DFT results

Cs2Au2HfSe4 (C222), on the lattice of Cs2Ag2HfSe4 / r²SCAN / ⟨dNN⟩: 2.836 Å / average nearest-neighbor distance at the 4-coordinate Au site: 2.684 Å
Fe-Ru-Cu compound Fe2Ru9Cu (P4/mmm, #123), +1.5% biaxial strain in the (001) plane, other dimensions held / GGA-PBEsol / ⟨dNN⟩: 2.607 Å / shortest Ru–neighbor distance in the first coordination shell: 2.579 Å / largest Ru–ligand distance in the first coordination shell: 2.686 Å
Mo-Ru compound MoRu (R-3m, #166), on the lattice of MoAg / r²SCAN / ⟨dNN⟩: 2.754 Å / average nearest-neighbor distance at the 12-coordinate Ru site: 2.849 Å
ordered Mg0.5Zn0.5MoN2 (P-3m1, #164), -3.6% uniaxial strain along [0001], other dimensions held / r²SCAN / ⟨dNN⟩: 2.115 Å / shortest Mo–neighbor distance in the first coordination shell: 2.103 Å / largest Mo–ligand distance in the first coordination shell: 2.113 Å
palladium niobium selenide (PdNb2Se6), 2D form, on the lattice of PdNb2S6 / r²SCAN / ⟨dNN⟩: 2.510 Å / thickness excluding van der Waals radii: 4.021 Å / average nearest-neighbor distance at the 3-coordinate Se site: 2.579 Å
C6H2Cl2O4 (P21/c, #14), +2% biaxial strain in the (001) plane, other dimensions held / HSE06+D3 / ⟨dNN⟩: 1.255 Å / shortest C–neighbor distance in the first coordination shell: 1.225 Å / largest C–ligand distance in the first coordination shell: 1.506 Å
CdLi2SiTe4 (I-42m, #121), -2.25% uniaxial strain along [001], other dimensions held / HSE / ⟨dNN⟩: 2.601 Å / shortest Li–neighbor distance in the first coordination shell: 2.692 Å / largest Li–ligand distance in the first coordination shell: 2.692 Å
HgI (I4/mmm), -3% biaxial strain in the (001) plane, other dimensions held / HSE06+D3 / ⟨dNN⟩: 2.686 Å / shortest Hg–neighbor distance in the first coordination shell: 2.623 Å / largest Hg–ligand distance in the first coordination shell: 2.749 Å
ordered PbS0.25Te0.75 (R-3m, #166), +3% biaxial strain in the (0001) plane, other dimensions held / r²SCAN / ⟨dNN⟩: 3.248 Å / shortest Te–neighbor distance in the first coordination shell: 3.308 Å / largest Te–ligand distance in the first coordination shell: 3.320 Å
ordered MgGa0.5Al1.5O4 (R3m, #160), +2.4% biaxial strain in the (10-10) plane, other dimensions held / HSE / ⟨dNN⟩: 1.908 Å / shortest Mg–neighbor distance in the first coordination shell: 1.943 Å / largest Mg–ligand distance in the first coordination shell: 2.080 Å
Sb3Te4 (P63/m, #176), on the lattice of Sb3Se4 / r²SCAN / ⟨dNN⟩: 2.963 Å / mean first-shell distance at the Te site: 3.024 Å
TiAs2O6F2 (P-3m1), on the lattice of TiP2O6F2 / r2SCAN+D3(BJ) / ⟨dNN⟩: 1.669 Å / average nearest-neighbor distance at the 4-coordinate As site: 1.651 Å
orthorhombic-I ZrO2, +4.5% shear strain between [010] and [001] / r²SCAN / ⟨dNN⟩: 2.079 Å / shortest Zr–neighbor distance in the first coordination shell: 2.036 Å / largest Zr–ligand distance in the first coordination shell: 2.261 Å
cobalt palladium boride (CoPdB2) (P21/c, #14), +2% uniaxial strain along [010], other dimensions held / GGA-PBEsol / ⟨dNN⟩: 1.978 Å / shortest B–neighbor distance in the first coordination shell: 1.728 Å / largest B–ligand distance in the first coordination shell: 1.827 Å
VNi2PO7 (Cm, #8), spins 120° spiral / GGA-PBEsol / ⟨dNN⟩: 1.683 Å
Ta-Mn-Co compound TaMnCo6 (P4/mmm, #123), on the lattice of TaMnRh6 / r²SCAN / ⟨dNN⟩: 2.716 Å / average nearest-neighbor distance at the 12-coordinate Co site: 2.718 Å
Ta-Co compound TaCo2 (Fd-3m, #227), -4.5% uniaxial strain along [111], other dimensions held / GGA-PBEsol / ⟨dNN⟩: 2.402 Å / shortest Co–neighbor distance in the first coordination shell: 2.279 Å / largest Co–ligand distance in the first coordination shell: 2.349 Å
Sr6SSe3Te2 (C2/m, #12), on the lattice of Ba6SSe3Te2 / HSE / ⟨dNN⟩: 3.226 Å / average nearest-neighbor distance at the 6-coordinate Sr site: 3.370 Å
NiAs-type NbS (P63/mmc), +3% uniaxial strain along [1-100], other dimensions held / r²SCAN / ⟨dNN⟩: 2.544 Å / shortest S–neighbor distance in the first coordination shell: 2.544 Å / largest S–ligand distance in the first coordination shell: 2.551 Å
hexagonal perovskite NiBaO3, +2% biaxial strain in the (0001) plane, other dimensions held / HSE / ⟨dNN⟩: 2.068 Å / shortest Ba–neighbor distance in the first coordination shell: 2.888 Å / largest Ba–ligand distance in the first coordination shell: 3.049 Å
niobium vanadium titanium oxide (NbVTi2O8) (C222, #21), on the lattice of NbWTi2O8 / r²SCAN / ⟨dNN⟩: 1.940 Å / average nearest-neighbor distance at the 6-coordinate V site: 1.989 Å
C4H6Se4 (P21/c), on the lattice of C4H6S4 / r2SCAN+D3(BJ) / ⟨dNN⟩: 1.353 Å / mean first-shell distance at the Se site: 1.866 Å
UBiTe (P4/nmm), +3% biaxial strain in the (001) plane, other dimensions held / GGA-PBEsol / ⟨dNN⟩: 3.149 Å / shortest Te–neighbor distance in the first coordination shell: 3.142 Å / largest Te–ligand distance in the first coordination shell: 3.236 Å
calcium copper oxide (CaCu2O2) (I41/amd, #141), on the lattice of SrCu2O2 / r²SCAN / ⟨dNN⟩: 1.980 Å / average nearest-neighbor distance at the 6-coordinate Ca site: 2.621 Å